With r2SCAN meta-GGA, we obtain for LaY2O4 (Cmcm) (+0.75% biaxial strain in the (001) plane) (remark: doubtful: the average over energy may be far from the value at the Fermi level itself, and can even change the other way) an electronic DOS in a window of about ±0.4 eV centered on the Fermi energy of 0.233 states/eV per atom. Calculations on C12H8Br2AgN4 (P-1, #2) (at the lattice parameters of C12H8Br2CuN4) with HSE06+D3(BJ) (remark: doubtful: a missing or small moment may come from starting with too little spin, or none) yield an electronic DOS in a window of about ±0.4 eV centered on the Fermi energy of 0.104 states/eV per atom. With r2SCAN meta-GGA, we obtain for HgSnSr2 (P4/mmm, #123) (P4/mmm configuration, 67% heteroatomic pairs) an electronic DOS in a window of about ±0.4 eV centered on the Fermi energy of 0.365 states/eV per atom and an E − E(Fm-3m ordering) of 62.14 meV per atom. Calculations on Cu3LaO4 (Pm-3n, #223) (external pressure of 8 GPa) with r2SCAN meta-GGA yield an electronic DOS in a window of about ±0.4 eV centered on the Fermi energy of 0.391 states/eV per atom. With HLE17, we obtain for CoFeSiTi (P4_222, #93) (remark: doubtful) an electronic DOS in a window of about ±0.4 eV centered on the Fermi energy of 0.522 states/eV per atom, a spin polarization near the Fermi level of 21.94 % and a largest local magnetic moment (spin contribution) of 1.342 μ_B. With r2SCAN+D3(BJ)-ATM+SOC, we obtain for Li3MgPd4Zn4 (Cm, #8) an electronic DOS in a window of about ±0.4 eV centered on the Fermi energy of 0.247 states/eV per atom. Calculations on P2Sr (P2_1/m, #11) with r2SCAN meta-GGA yield an electronic DOS in a window of about ±0.4 eV centered on the Fermi energy of 0.199 states/eV per atom. With BEEF-vdW, we obtain for Nb4Se10W (R3m, #160) an electronic DOS in a window of about ±0.4 eV centered on the Fermi energy of 0.607 states/eV per atom. Calculations on IrS12Y6 (R-3, #148) with r2SCAN meta-GGA yield an electronic DOS in a window of about ±0.4 eV centered on the Fermi energy of 0.614 states/eV per atom and a spin polarization near the Fermi level of -31.11 %. Calculations on CrPbRh2 (I4/mmm, #139) (under biaxial strain of +2% in the (001) plane, other dimensions fixed) with LDA (VWN) yield an electronic DOS in a window of about ±0.4 eV centered on the Fermi energy of 0.766 states/eV per atom and a largest local magnetic moment (spin contribution) of 2.953 μ_B. With MS-B86bl, we obtain for MnSb2Ti (P-3m1, #164) (UUD spin structure) an electronic DOS in a window of about ±0.4 eV centered on the Fermi energy of 0.608 states/eV per atom, a spin polarization near the Fermi level of -0.51 % and a largest local magnetic moment (spin contribution) of 3.649 μ_B. With rVV10, we obtain for ReTa4Te10 (Cm, #8) (under biaxial strain of +2% in the (001) plane, other dimensions fixed) an electronic DOS in a window of about ±0.4 eV centered on the Fermi energy of 0.559 states/eV per atom, an energy difference ΔE with respect to the unstrained lattice of 7.003 meV per atom and a mean biaxial stress (tension positive) of 1.938 GPa. Calculations on Al2CNTi4 (P-31m, #162) (external pressure of 15 GPa) with r2SCAN meta-GGA yield an electronic DOS in a window of about ±0.4 eV centered on the Fermi energy of 0.389 states/eV per atom. With r2SCAN meta-GGA, we obtain for BiPd8Si2 (C2/m, #12) an electronic DOS in a window of about ±0.4 eV centered on the Fermi energy of 0.372 states/eV per atom. Calculations on Ir3Pd5 (C2/c, #15) with r2SCAN meta-GGA yield an electronic DOS in a window of about ±0.4 eV centered on the Fermi energy of 1.410 states/eV per atom and a structural energy difference relative to the P4/mmm form of 8.93 meV per atom. With optB88-vdW, we obtain for CaO4V2 (Pnma, #62) (remark: doubtful: the average over energy may be far from the value at the Fermi level itself, and can even change the other way) an electronic DOS in a window of about ±0.4 eV centered on the Fermi energy of 0.548 states/eV per atom.